r2SCAN meta-GGA predicts that MoZrTi₂Ge₄ in C2/m, #12 has a density of states N(E) averaged over approximately E_F ± 0.2 eV of 0.524 states/eV per atom. r2SCAN meta-GGA predicts that Al₆TaTi in Cmmm, #65 ((001) biaxial strain, ε = +3%) has a density of states N(E) averaged over approximately E_F ± 0.2 eV of 0.274 states/eV per atom. MS2 gives InCuAu₂ in P4/mmm, #123 a density of states N(E) averaged over approximately E_F ± 0.2 eV of 0.297 states/eV per atom and an average electron speed at the Fermi level of 11.59 10⁵ m/s. DFT (PBE) predicts that AuNiCs₂F₆ in Fm-3m, #225 (remark: doubtful) has a density of states N(E) averaged over approximately E_F ± 0.2 eV of 0.163 states/eV per atom and a degree of spin polarisation around E_F of 88.67 %. revPBE gives Mo₂W₃ in Fmmm, #69 a density of states N(E) averaged over approximately E_F ± 0.2 eV of 0.530 states/eV per atom. rSCAN predicts that niobium monophosphide in P6₃/mmc, #194 (remark: doubtful) has a density of states N(E) averaged over approximately E_F ± 0.2 eV of 0.638 states/eV per atom. vdW-DF-cx predicts that Nb₂TaZrN₄ in R-3m, #166 (4 GPa) has a density of states N(E) averaged over approximately E_F ± 0.2 eV of 0.387 states/eV per atom. r2SCAN meta-GGA gives Ga₂Ca in P6₃/mmc, #194 a density of states N(E) averaged over approximately E_F ± 0.2 eV of 0.090 states/eV per atom.